Computed values

We ran transition-state theory on ωB97M-V//r2SCAN+rVV10 on the reaction O-H* + Ru(EtCp)(NC4H4) → O-Ru(EtCp)* + pyrrole (Ru(EtCp)(NC4H4) = (ethylcyclopentadienyl)(pyrrolyl)ruthenium) at a full inhibitor layer of bis(dimethylamino)dimethylsilane (bound by SiMe2(NMe2)2 + H* → SiC4H12N* + C2H7N; 0.7 per nm²) on methylated amorphous SiO2 (a model of SiOCH), with 2.8 Si-CH3 and 1.4 OH per nm² (1.45 nm² cell, gas at 10 Pa) (remark: not checked against measurements; from a constrained structure, not a true saddle; one patch of a glass that a learned potential made; the slab may have a lower form; the true top may be higher; with estimated vibrations) and found that its log10(net TOF / s⁻¹) at 150 °C, without competing reactions is -12.8, its log10(net TOF / s⁻¹) at 250 °C, without competing reactions is -9.7 and its log10(net TOF / s⁻¹) at 350 °C, without competing reactions is -7.7.

When an In atom (bonded to 6 O at 2.07 to 2.35 Å) in a-InGaZnO (In:Ga:Zn = 5:1:6) (pristine structure from quench run 2) is calculated with r2SCAN with semicore states (remark: such values missed their lab check, which had only other elements; a learned potential made the glass), the C_Q(¹¹⁵In) is -221 MHz.

We ran LDA on Zn/Zr co-substituted wurtzite AlN with cation-site fractions of 8.33% Zn and 8.33% Zr ((0001) thin film under -1% biaxial strain, one quasirandom Al₄₀Zn₄Zr₄N₄₈ supercell, monodomain state) (remark: not checked against measurements) and found that its piezoelectric tensor component e33 is 1.73 C/m², its piezoelectric tensor component e31 is -0.79 C/m², its piezoelectric tensor component e15 is -0.45 C/m² and its e31,f is -1.43 C/m².

We ran r2SCAN+rVV10//rev-vdW-DF2 on the reaction W(N(CH3)2)2* + H* → W(N(CH3)2)* + HN(CH3)2* on Si-terminated tetragonal WSi2(112) (remark: this method puts whole depositions too far uphill) and found that its reaction energy with each species adsorbed separately is 0.48 eV.

We ran ωB97M-V/SMD//B3LYP-D4 with no outer waters on the aqueous conversion of [Fe(C3H4N2)(OH)(H2O)4]⁺ (octahedral, quintet, ligand bound by 1 ring N, protonated at ring N) to [Fe(C3H4N2)(OH)(H2O)2]⁺ (tetrahedral, quintet, ligand bound by 1 ring N, protonated at ring N) (balanced by liquid water; ligand, in any protonation state: imidazole) (remark: not checked against measurements) and found that its standard Gibbs energy change (ΔG°, 25 °C) is 0.9 kJ mol⁻¹.

We ran a collision-limit estimate on r2SCAN-D4//PBE0-D3(BJ) with Lindemann falloff on the gas-phase reaction BH2OCH(CH2N(CH3)2)(CH3) → BH2OCH(CH2NCH3)(CH3) + CH3 (remark: not checked against measurements) and found that its log₁₀ kub (s⁻¹), upper bound at T = 300 °C and p(N₂) = 100 Pa is -2.4.

When the reaction Ti(NH2)F3* + H* → Ti(NH2)F2* + HF* on N/Ti-terminated TiN(100) is calculated with RPBE//rev-vdW-DF2 (remark: freeing the products takes more than this barrier; a reactant or product has no intact minimum), the reaction barrier referenced to the separately adsorbed reactants is 1.97 eV.

We ran harmonic transition-state theory on RPBE//rev-vdW-DF2 on scission of SiHCl₂* into SiHCl* and Cl* on the (100) face of the δ phase of Ni₂Si terminated by Ni (axes b < a < c) and found that its log10 kf(200 °C) in s⁻¹ is 10.5, its log10 kf(300 °C) in s⁻¹ is 10.9, its log10 kf(400 °C) in s⁻¹ is 11.2 and its 300 °C reverse rate constant per site at unit coverages, log10(k/s⁻¹) is 10.0.

When the reaction BN* → B* + N* on Al/Sc-terminated Al3Sc(111) is calculated with harmonic transition-state theory on optB88-vdW//rev-vdW-DF2 (remark: the same calculation in rev-vdW-DF2 missed its lab check on barriers; the surface itself rearranges; an adsorbed atom has sunk below the surface), the 300 °C reverse rate constant per site at unit coverages, log10(k/s⁻¹) is 6.2.

We ran detailed balance with unit sticking on optB88-vdW//rev-vdW-DF2 on O2 adsorbed on Al-terminated RuAl(100) (remark: the same calculation in rev-vdW-DF2 missed its lab check on binding energies) and found that its desorption rate constant at 200 °C, log10(k/s⁻¹) is -21.8, its desorption rate constant at 300 °C, log10(k/s⁻¹) is -15.2 and its desorption rate constant at 400 °C, log10(k/s⁻¹) is -10.7.

When the dissociative attachment process e + ZnCl₂(NH₃) → Cl⁻ + ZnCl(NH₃) in the gas phase is calculated with ωB97M-V//ωB97X-D3(BJ) (remark: not checked against measurements), the thermochemical threshold Eth(0 K) is 1.08 eV.

When the band of the Si-H stretch of SiH bonded to three Si (2 modes per cell) at the reacting site before the step SiH2Cl2(g) → SiHCl2* + H* (at two neighbouring top atoms (bare Si and bare Si)) on otherwise H-covered Si(111) (1.2 nm² cell) is calculated with r2SCAN+rVV10, the average bond length for the stretching mode is 1.495 Å and the Cartesian interatomic force constant along the bond is 15.9 eV/Å².

We ran r2SCAN+rVV10 on the etch step (*N)2(*NH)ZrF + HF(g) + H2O(g) → (*N)2ZrF2···*NH2 + H2O(g) (HF adding across the Zr-N back bond (to *NH), with H2O as the proton's relay; Zr in place of the reacting Si atom; the site also has a dative bond to *NH) on NH₂/NH-terminated β-Si₃N₄(0001) (6.0 NH₂/nm², 6.0 NH/nm²) (cell area 1.50 nm²) (remark: not checked against measurements) and found that its energy of co-adsorption of both molecules prior to reaction (exothermic negative) is -1.41 eV, its reaction energy from separated reactants to separated products is -1.77 eV, its relative energy of the adsorbed product state (separated reactants = 0) is -2.18 eV and its desorption energy of the gas-phase product is 0.41 eV.

When Ca/Ti co-substituted wurtzite GaN with cation-site fractions of 8.33% Ca and 8.33% Ti (film orientation (0001), -2% biaxial strain, Ga₄₀Ca₄Ti₄N₄₈ simulation cell, one quasi-random structure) is calculated with LDA (remark: the same calculation in r2SCAN+rVV10 missed its lab check), the ε∞ perpendicular to c is 6.06 and the ε∞ (E ∥ c) is 6.45.

When the reaction Mo(C6H6)2* → Mo(cyclo[CCHCHCHCHCH])(C6H6)* + H* on Mo(110) is calculated with rev-vdW-DF2 (remark: this method puts whole depositions too far uphill), the reaction energy with each species adsorbed separately is -3.58 eV.

When an isolated pair of neutral Cu and In atoms (lowest electronic state found, relative to the separate atoms) is calculated with scalar-relativistic PBE0 (remark: not checked against measurements), the two-body interaction energy at 1.3 Å separation is 40.02 eV, the two-body interaction energy at 1.4 Å separation is 25.18 eV, the two-body interaction energy at 1.5 Å separation is 15.77 eV, the two-body interaction energy at 1.6 Å separation is 9.509 eV, the two-body interaction energy at 1.8 Å separation is 2.680 eV and the two-body interaction energy at 2 Å separation is -0.261 eV.

When interstitial Fe in C [Fd-3m] is calculated with HSE (remark: a lower state may be missing; a charge may not be stable; this method missed its lab check), the most positive stable charge state is 2 e.

We ran DD-RSH-CAM on Y-site W (W_Y) in yttrium aluminum garnet (Y₃Al₅O₁₂) and found that its distance between W and its nearest neighbor O in the 0 charge state is 2.23 Å, its distance of the W atom from the lattice site, charge 0 is 0.00 Å, its distance between W and its nearest neighbor O in the -1 charge state is 2.27 Å and its distance of the W atom from the lattice site, charge -1 is 0.15 Å.

We ran r²SCAN on an In atom (bonded to 5 O; to 6 O without the defect; 3.75 Å from the defect) at an O vacancy holding two H (charge 0; as two H on metals; the missing O was bonded to 2 In, 1 Ga and 1 Zn; nearest metals Zn at 1.9 Å, In at 2.2 Å, Ga at 2.3 Å, In at 2.6 Å and Zn at 3.1 Å) in a-InGaZnO (In:Ga:Zn = 2:1:2) (remark: such values missed their lab check, which had only other elements; a learned potential made the glass; includes a lasting rearrangement of the glass) and found that its C_Q(¹¹⁵In) is -338 MHz and its asymmetry parameter η of the electric field gradient tensor is 0.83.

We ran r2SCAN+rVV10 on polar orthorhombic ZrO₂ (space group Pca2₁) (film orientation (001), biaxial strain -3%, switching mode uniform, path via tetragonal) and found that its mean displacement of the anion sublattice relative to the cation sublattice is 0.630 Å and its effective charge per anion over the polarisation reversal path is -2.08 e.

When gaseous SeH (name: selenium monohydride) is calculated with ωB97M-V//ωB97X-D3(BJ), the proportion of Se 4p character in the vertically ionised molecular orbital is 100 % and the root-mean-square radius of the orbital emptied on vertical ionisation is 1.4 Å.

We ran ωB97M-V//ωB97X-D3(BJ) on the gas-phase dissociation IrH(chd)⁺ → IrH⁺ + chd (chd: 1,3-cyclohexadiene) (remark: not checked against measurements) and found that its E_diss at 0 K is 4.13 eV.

When aqueous-phase Si–C scission by OH⁻ in the Si(OH)₃-CH₂Si(OH)₃ cluster model of SiC or SiCO (3 added explicit waters, c(etchant) = 1 mol/L, along the associative path) is calculated with ωB97M-V/C-PCM//B3LYP-D4 (remark: this method missed its lab check), the free energy of the pre-reaction complex with respect to the isolated reactants at 25 °C is -14.2 kJ mol⁻¹, the Gibbs free energy of the first transition state (Si-O bond formation and H transfer) relative to the separated reactants at 25 °C is 28.8 kJ mol⁻¹, the ΔGIM relative to the sum of the isolated reactants (adduct intermediate, T = 25 °C) is 13.2 kJ mol⁻¹, the ΔG of TS2 vs. separated reactants (Si–C cleavage + H transfer, 25 °C) is 81.8 kJ mol⁻¹ and the G(product complex) − G(separated reactants) at 25 °C is -110.5 kJ mol⁻¹.

We ran r2SCAN + SOC + Boltzmann transport with a constant mean free path on LuPtAs [P6₃/mmc, no. 194] (cell and coordinates from the r²SCAN meta-GGA) (remark: not checked against measurements) and found that its [ρ(B) − ρ(0)]/ρ(0) (orbital, B ⊥ J, mean of three axes, Bλ = 100 T nm) is 0.56 %, its [ρ(B) − ρ(0)]/ρ(0) (orbital, B ⊥ J, mean of three axes, Bλ = 1000 T nm) is 19 %, its orbital contribution to the longitudinal magnetoresistance at Bλ = 100 T nm, averaged over x, y and z is 0.18 % and its orbital contribution to the longitudinal magnetoresistance at Bλ = 1000 T nm, averaged over x, y and z is 4.8 %.

We ran r2SCAN+rVV10 on polar orthorhombic (Pca21) HfO₂ with Y on 3.12% of the cation sites and F on 1.56% of the anion sites (stress-free, one SQS (Hf₃₁YO₆₃F), homogeneous switching, polar layers become spacers and spacers become polar) and found that its mean displacement of the anion sublattice relative to the cation sublattice is 0.567 Å and its effective charge per anion over the polarisation reversal path is -1.93 e.

When the homogeneous gas reaction MoOF₄ + NH₃ → Mo(NH₂)(OH)F₄ (addition route) is calculated with r2SCAN-D4//ωB97X-D3(BJ) (ωB97X-V for some structures) (remark: not checked against measurements), the Δ‡H at 298 K (singlet PES, referenced to separated reactants) is 121.2 kJ mol⁻¹.

We ran PBEsol + Boltzmann transport with a constant relaxation time on lacunar spinel GaTa₄Se₈ (cell and coordinates from the r²SCAN meta-GGA) (remark: the same calculation in r2SCAN missed its lab check on Hall coefficients for a constant mean free path) and found that its ordinary Hall coefficient R0 in the weak-field limit at 295 K (negative for electron-like carriers) is -20.5 ×10⁻¹⁰ m³/C.

When V_O near the SiO₂/4H-SiC interface, polar (0001) and (000-1) faces (0.7 Å into the amorphous SiO2 from interface 2, the C face, (000-1), of 4H-SiC against SiO2, at a site bonded to 1 C + 1 Si) is calculated with r²SCAN (remark: one site in one model; one charge is only metastable; the defect moves or rebonds away from this site; the same calculation in HSE06 missed its lab check), the 0/-2 trap level above the valence band edge of 4H-SiC is 3.09 eV and the -1/-2 trap level above the valence band edge of 4H-SiC is 2.79 eV.

We ran RPBE//rev-vdW-DF2 on the reaction Ru(tmm)(CO)3(g) + CH3OH(g) → Ru(s) + CH3C(CH2)CH3(g) + HCHO(g) + 3 CO(g) (tmm: trimethylenemethane) (remark: this method missed its lab check, putting depositions too far uphill) and found that its ΔEel for the reaction is 2.11 eV, its reaction free energy at 200 °C with each gas at 1 bar is -0.31 eV, its reaction free energy at 300 °C with each gas at 1 bar is -0.76 eV and its reaction free energy at 400 °C with each gas at 1 bar is -1.20 eV.

We ran r²SCAN on an O vacancy (charge +1; the missing O was bonded to 1 Ga and 3 Zn; nearest metals Zn at 2.1 Å, Zn at 2.2 Å, Zn at 2.5 Å, Ga at 2.5 Å and Ga at 3.1 Å) in a-InGaZnO (In:Ga:Zn = 1:3:6) (remark: not checked against measurements; a learned potential made the glass; this form is never the stable one in HSE06) and found that its rms width of the whole ESR spectrum from In, Ga and H hyperfine coupling is 47.6 mT, its rms width of the whole ESR spectrum from In, Ga and H hyperfine coupling with the dominant nucleus omitted is 26.5 mT and its PR_spin (fraction of cell, ≈150 atoms) is 0.054.

We ran B3LYP-D4/C-PCM on the second intermediate in the aqueous cleavage of the Si-N bond of Si(OH)3-NH2 (a cluster model of silicon nitride) by acid hydrolysis with H3O⁺ (3 further explicit waters, etchant at 1 mol/L, associative path; at this point: adduct) and found that its Si-N bond distance (bond to the leaving group) is 1.984 Å.

When a Ga atom (bonded to 5 O; 3.59 Å from the defect) at an O vacancy holding one H (charge +1; as H on metal; the missing O was bonded to 1 In, 2 Ga and 1 Zn; nearest metals Zn at 2.0 Å, Ga at 2.2 Å, In at 2.3 Å, Zn at 3.3 Å and Ga at 3.4 Å) in InGaZnO₄ with an amorphous structure is calculated with LAK on r2SCAN geometries (remark: such values missed their lab check; a learned potential made the glass; includes a lasting rearrangement of the glass), the quadrupole interaction constant C_Q of the ⁷¹Ga nucleus is 15.6 MHz.